## cubic Ca4SeTe3 [Pm-3m], substitutional Bi on the Ca site (next to 2 Se and 4 Te), Bi doping level: 12.5%
PBEsol results
lattice parameter along the a axis: 6.243 Å
mean distance between the dopant and its 6 nearest neighbours: 3.186 Å
change in average atomic volume: 1.875 %

## orthorhombic F3ISn2 (110) surface [Cmcm], film 8.1 angstroms in thickness
PBEsol+D3 results
ionisation energy: 5.52 eV